Calculations on Ba3Ga2O6 (I4/mmm) (at 20 GPa) with DFT (r2SCAN) yield a harmonic mean of the directional hole effective masses of 1.186 m_0.

With DFT (PBEsol), we obtain for LiVSe2 (R3m) (+1.5% biaxial strain in the (0001) plane) a harmonic mean of the directional hole effective masses of 1.185 m_0, an energy difference ΔE with respect to the unstrained lattice of 3.967 meV/atom and a half-trace of the in-plane stress tensor (compression negative) of 2.541 GPa.

Calculations on Ag2Li2TiS4 (Aem2) with DFT (PBEsol) yield a harmonic mean of the directional hole effective masses of 0.973 m_0 and an energy relative to the ordered I-42m structure of -27.09 meV/atom.

Calculations on ScNbF8 (Amm2) with rev-vdW-DF2 (remark: doubtful) yield a harmonic mean of the directional hole effective masses of 4.022 m_0.

Calculations on Al2Ga2S5Se (C2) with DFT (PBEsol) yield a harmonic mean of the directional hole effective masses of 0.610 m_0, a modulus of rigidity (Hill average) of 40.90 GPa, an isotropic Young's modulus in the Voigt–Reuss–Hill (VRH) scheme of 107.1 GPa, an isotropic Poisson ratio (VRH) of 0.309 and a speed of sound (longitudinal, polycrystalline) of 6.102 km s⁻¹.

Calculations on Li2TlGaSe4 (Aem2) with DFT (r2SCAN) yield a harmonic mean of the directional hole effective masses of 0.771 m_0.

With DFT (r2SCAN), we obtain for 3R-AgAlO2 (+1.5% uniaxial strain along [11-20]) (remark: doubtful) a harmonic mean of the directional hole effective masses of 1.154 m_0.

With DFT-LDA, we obtain for C11H24Cl6Al2Te2 (P-1) a harmonic mean of the directional hole effective masses of 8.867 m_0.